First-principles data

## Rb3Ca(AsO4)2 [C2/m]
DFT (r2SCAN) results
electric field gradient V_zz at Ca: 0.50 ×10²¹ V/m²
electric field gradient asymmetry η at the calcium nucleus: 0.30
magnitude of the Ca quadrupole coupling constant: 0.493 MHz
maximum calcium nuclear quadrupole resonance (NQR) frequency: 0.105 MHz
electric field gradient V_zz at As: 2.79 ×10²¹ V/m²
electric field gradient asymmetry η at the arsenic nucleus: 0.11